Computed values

## HfO$_{2}$(-111) (monoclinic, fluorinated, F coverage 18.3 nm⁻²), surface Hf atom (bonded to 4 F and O, and to 2 N of the adsorbate; 0.1 Å below the adsorbate-free surface's top heavy atom) beside intact adsorbed SiH(NMe2)3, surface coverage 0.76 nm⁻²
r2SCAN ΔSCF on r2SCAN+rVV10 geometries results
remark: its lab check passed, but had no case like this; the surface is metastable, as it has a lower form; its calibration, in a metal, may not carry over; a bond of the surface opens; less sure for a transition metal in a compound
core-level Hf 4f7/2 binding energy (from the vacuum level of the adsorbate-free surface, calibrated to one measured line): 24.88 eV

## amorphous Al$_{2}$O$_{3}$ bearing 7.2 OH groups per square nanometer, Hf atom (bonded to 4 O, and to 3 O of the surface) of intact adsorbed Hf(OEt)4, surface coverage 0.45 nm⁻²
PBEsol ΔSCF on r2SCAN+rVV10 geometries results
remark: its lab check passed, but had no case like this; one small patch, and a learned potential made the glass; the surface is metastable, as it has a lower form; its calibration, in a metal, may not carry over; a bond of the surface opens; less sure for a transition metal in a compound
core-level Hf 4f7/2 binding energy (from the vacuum level of the adsorbate-free surface, calibrated to one measured line): 20.60 eV

## TiN(111) with a complete O monolayer at the would-be N positions and 1/3 ML of H bound to O, Hf atom (in C11H24HfN3, which has no bond to the surface; bonded to 3 N and 5 C) of reacted HfCp(NMe2)3 (turned into C11H24HfN3 (with H from the slab, with no bond to the surface)), surface coverage 0.62 nm⁻²
r2SCAN ΔSCF on r2SCAN+rVV10 geometries results
remark: its lab check passed, but had no case like this; an idealized termination; its calibration, in a metal, may not carry over; other products may be lower; a charge-transfer final state, so the main line may lie higher; less sure for a transition metal in a compound
core-level Hf 4f7/2 binding energy (from the Fermi level, calibrated to one measured line): 16.65 eV